Calculated properties

Q: What does r2SCAN+rVV10 give for CO adsorbed on TiN(111), with a full layer of F in the places of the next N (coverage 1.08 per nm², intact) (remark: an idealized termination; a bond of the surface opens)?
A: The shortest bond from adsorbate O to surface Ti is 2.14 Å, the shortest bond from adsorbate C to surface Ti is 1.87 Å and the largest change in C-O bond length on adsorption is 0.153 Å.